Compound	Space group	System	Theory	Remark	Formation energy [eV]
monoclinic Na2In2SiS6	Cc	S_i⁰ center, 44-atom cell, chemical potentials of the pure elements	PET-OMat-S+D3(BJ) (machine-learned potential)	-	0.8
tetragonal ScPd2Ni	P4/mmm	V_Ni⁰ center, 32-atom cell, chemical potentials of the pure elements	PBEsol	-	1.3
trigonal Hf3Ti2Se9Te	P3m1	H_i⁰ center, 45-atom cell, chemical potentials of the pure elements	rVV10	-	0.8
Sr2Au4ZnGe3	P-4m2	neutral Ge vacancy (4-fold site), 30-atom cell, from the pure elements	LDA	doubtful: it includes the strain energy of another functional's geometry	2.0
tetragonal Pt2PdAl	P4/mbm	V_Pd⁰ center, 32-atom cell, chemical potentials of the pure elements	HSE06	doubtful: it includes the strain energy of another functional's geometry	1.7
MnFeSi2	P4/mmm	neutral Si-on-Fe antisite, 32-atom cell, from the pure elements	LDA	doubtful: it includes the strain energy of another functional's geometry	2.8
HfNi3Ge2	P63/mmc	neutral Hf-on-Ni antisite (14-fold site), 36-atom cell, from the pure elements	BEEF-vdW	doubtful: it includes the strain energy of another functional's geometry	0.9
orthorhombic Pb8S5Se3	Pmm2	V_Pb⁰ center (site 2 of 8), 32-atom cell, chemical potentials of the pure elements	HSE06	doubtful: it includes the strain energy of another functional's geometry	2.7
tetragonal LaTi2Rh2	I4/mmm	V_Ti⁰ center, 25-atom cell, chemical potentials of the pure elements	PET-OMat-S (machine-learned potential)	-	2.0
Ga7P3As3Sb	Cm	neutral P vacancy (site 2 of 3), 42-atom cell, from the pure elements	r²SCAN+D3(BJ)-ATM	-	3.7
Zr8Bi	I4/mmm	neutral Bi interstitial, 27-atom cell, Zr-rich	PET-MAD-S 1.6 (machine-learned potential)	-	4.2
tetragonal InAl3Sb4	I-42m	Li_i⁰ center, 32-atom cell, chemical potentials of the pure elements	HSE06	doubtful: it includes the strain energy of another functional's geometry	0.5
Ba2RuN2	I4/mmm	neutral Ru vacancy, 25-atom cell, from the pure elements	PBEsol	-	1.3
SrScAgSeTe2	Cmcm	neutral Ag-on-Se antisite, 36-atom cell, from the pure elements	SCAN+rVV10	doubtful: it includes the strain energy of another functional's geometry	3.4
trigonal Sr3TiAl2O9	P-3m1	V_Sr⁰ center (site 1 of 2), 45-atom cell, chemical potentials of the pure elements	PBEsol	-	9.5
trigonal TaSn2Pt2Se10	P-3m1	Ta_Sn⁰ center, 45-atom cell, chemical potentials of the pure elements	r²SCAN+D3(BJ)-ATM	-	-1.2
rhombohedral Mg8ScPt6	R-3	V_Pt⁰ center, 30-atom cell, chemical potentials of the pure elements	PET-OMat-S (machine-learned potential)	-	2.0
Sn2Ge6SeTe7	P1	neutral Ge vacancy (site 3 of 6), 32-atom cell, from the pure elements	r²SCAN	doubtful: it includes the strain energy of another functional's geometry	-0.1
monoclinic In5GaAl2As8	Pm	V_In⁰ center (site 1 of 5), 32-atom cell, chemical potentials of the pure elements	PET-OMat-S (machine-learned potential)	-	3.0
rhombohedral Y3Se2	R-3m	V_Y⁰ center (3-fold site), yttrium-rich, 35 atoms/cell	rMS-RPBEl	doubtful: it includes the strain energy of another functional's geometry	1.9
monoclinic Hf2Se3	P2_1/m	Se_i⁰ center, selenium-rich, 30 atoms/cell	r²SCAN	-	1.9
hexagonal LiCdBO3	-	V_Cd⁰ center, 36-atom cell, chemical potentials of the pure elements	rev-vdW-DF2	doubtful: it includes the strain energy of another functional's geometry	4.8
hexagonal Ni3AuIn2	P-6m2	Au_In⁰ center (9-fold site), 36-atom cell, chemical potentials of the pure elements	PET-OMat-S (machine-learned potential)	-	0.8
tetragonal Ba2NiO4	I4/mmm	Ba_i⁰ center, 35-atom cell, chemical potentials of the pure elements	r²SCAN	-	0.2